First-principles data

| crystal | space group | functional | E_f [eV per atom] |
|---|---|---|---|
| SrZrGeO5 | #15 | hybrid DFT (HSE06) | -2.85 |
| CaSb2Te4 | #166 | r²SCAN+rVV10 | -0.60 |
| La2ZrSe5 | #62 | r²SCAN+rVV10 | -2.10 |
| ZnMnFe4O8 | #216 | hybrid DFT (HSE06) | -1.78 |
| SrLaO2(O2) | #8 | r²SCAN+rVV10 | -2.58 |
| CaCu4Sn2 | #140 | DFT (r2SCAN) | -0.22 |
| SrBiFeTiO6 | #146 | r²SCAN+U+rVV10 | -2.50 |
| LiSr4B3N6 | #229 | DFT (r2SCAN) | -1.28 |